First-principles data

vdW-DF-C09 gives an isolated sheet of ScHCl (R-3m) (layer count 1) a cleavage energy of 0.34 J/m^2.
r²SCAN+D3(BJ)-ATM gives Au3AgLa6 (Amm2) an enthalpy of formation of -0.55 eV/atom.
r²SCAN+D3(BJ) predicts that P substituting for S (site 1 of 4) in Ga5Al3Se4S4 (P3m1) (1 in 12) has a lattice constant a of 3.680 Å, a unit cell dimension c of 31.41 Å, a mean dopant-site bond length (CN = 3) of 2.309 Å and an atomic volume change ΔΩ/Ω_0 of -0.313 %.
optB88-vdW gives Ge substituting for Al in ScIn2AlN4 (P2/m) (1 in 4) (remark: doubtful: it includes the strain energy of another functional's geometry) a substitutional energy of 3.32 eV.
HSE06 predicts that the (100) surface of Ti2Nb3Ru5 (C2/m) (19.4 Å film) has a near-Fermi-level density of states (DOS, window half-width ≈ 0.2 eV) of 0.478 states/eV per atom.
GGA-PBEsol gives the (10-10) surface of Mg3RuPd2Sn3 (P-62m) (13.1 Å film) a specific surface energy of 1.17 J/m^2.
LDA predicts that an isolated sheet of ordered MoSe1.5Te0.5 (Pm) (layer count 1) (remark: doubtful: it includes the strain energy of another functional's geometry) has an enthalpy of formation of -0.49 eV/atom.
r²SCAN+SOC predicts that the B_C defect (next to 3 Ta and 3 Ti) in Ti2TaC3 (P-3m1) (substituted fraction x = 1/12) has a near-Fermi-level density of states (DOS, window half-width ≈ 0.4 eV) of 0.229 states/eV per atom.
GGA-PBEsol gives a neutral Se vacancy (site 3 of 4) in a sheet of Ta3WSe8 (36-atom cell, from the pure elements) a formation enthalpy of 2.76 eV.
r²SCAN predicts that the Sb_Ge defect (site 2 of 13) in ordered Ge6.5Si0.5C (P1) (substituted fraction x = 1/26) has a substitutional energy of 0.42 eV.
GGA-PBEsol predicts that the Pb_Al defect in AlAg3 (C2/m) (substituted fraction x = 1/8) has a substitutional energy of 1.03 eV.
GGA-PBEsol gives a (110) film of RuIr8 (about 12 Å thick ({100} on the underlying cubic axes), with Co for the outermost Ir) a near-Fermi-level density of states (DOS, window half-width ≈ 0.2 eV) of 1.380 states/eV per atom, a near-E_F spin polarization of -21.02 % and a largest single-site spin moment (m_max) of 1.604 Bohr magnetons.